When VNb2CN2 in P-6m2, No. 187 is calculated with MACE-MPA-0 (machine-learned potential), the average volume per atom is 10.4 Å³/atom.